Simulation summary

Task: estimate the PBEsol result for ordered In1.5Al0.5O3 (Cm).
Answer: reciprocal of the direction-averaged inverse hole effective mass 1.515 m0

Q: What does LDA give for Hf2Ti2N4Br3Cl (Pm) (remark: doubtful)?
A: The reciprocal of the direction-averaged inverse hole effective mass is 0.440 m0.

Task: estimate the PBEsol result for ZnCdTi2O6 (R3) (remark: doubtful).
Answer: reciprocal of the direction-averaged inverse hole effective mass 1.769 m0

Task: estimate the PBEsol result for GaAlIn2O6 (Pm).
Answer: reciprocal of the direction-averaged inverse hole effective mass 1.520 m0 and enthalpy of mixing ΔH_mix from the Pm end members GaAl3O6 and GaIn3O6 88.07 meV per atom

Task: estimate the LAK result for a 2D slab of W3S4Se2 (Cm) (N = 2 layers).
Answer: reciprocal of the direction-averaged inverse hole effective mass 1.206 m0

Task: estimate the LDA result for a sheet of Sn3Se2S4 (P-1) (2 layers) (remark: doubtful).
Answer: reciprocal of the direction-averaged inverse hole effective mass 0.427 m0

Task: estimate the PBEsol result for LuTaO4 (P2/c) (remark: doubtful).
Answer: reciprocal of the direction-averaged inverse hole effective mass 2.015 m0

Task: estimate the rev-vdW-DF2 result for ordered Cs0.5Li1.5S (P-3m1).
Answer: reciprocal of the direction-averaged inverse hole effective mass 2.729 m0